First-principles data

Crystal	Symmetry	System	Method	Remark	Result
TaSiC2	P63mc	neutral C vacancy (next to 1 Si and 3 Ta), 32-atom cell	DFT-PBE	-	average outward movement of the atoms coordinating the defect site -0.123 Å; maximum host-atom displacement 0.183 Å
RhPt	R-3m, rhombohedral	-	DFT-PBEsol	-	mean atomic volume 14.3 Å3/atom
Fe9In2GeC3	P-3m1, trigonal	-	DFT-PBE	doubtful: it includes the strain energy of another functional's geometry	formation energy referenced to the Pm-3m phases of Fe3InC and Fe3GeC -2.545 meV atom⁻¹
ZrSnSe4	C2/m	sheet, 2 layers	vdW-DF-cx	-	vacuum work function 5.99 eV
LiGa3	Pm-3m	(111) surface, 9.3 Å film	SCAN	-	vacuum work function 4.14 eV
HfTaPtSe6	-	2D sheet	DFT-PBE	doubtful	N(E) within ~0.4 eV of EF 0.378 states/eV per atom
MoNiP	P-62m, hexagonal	S atom occupying a P lattice site (3-fold site), 1 in 9	DFT (r2SCAN)	doubtful: it includes the strain energy of another functional's geometry	substitutional energy 1.47 eV
(110)-oriented MnCo surface	Pm-3m, cubic	4.0 Å film	DFT-PBEsol	-	N(E) within ~0.2 eV of EF 1.608 states/eV per atom; degree of spin polarisation around EF 39.81 %; maximum site-projected spin moment 2.807 μ_B
ordered Al1.5In0.5CO	P3m1, trigonal	-	SevenNet-0 (machine-learned potential)	doubtful: the cell and its end members may not have kept one structure	formation energy referenced to the P3m1 phases of In2CO and Al2CO 37.21 meV atom⁻¹
In2Ga4P3Sb3	Pmm2, orthorhombic	neutral O interstitial, 24-atom cell	DFT (r2SCAN)	-	maximum host-atom displacement 0.410 Å
ordered Ag2MgGeTe3.5S0.5	P1, triclinic	-	DFT-PBEsol	-	mean atomic volume 29.6 Å3/atom
ε-FeSi	-	neutral Si-site vacancy, 32-atom cell, Si-rich	DFT-PBE	-	E_f 2.90 eV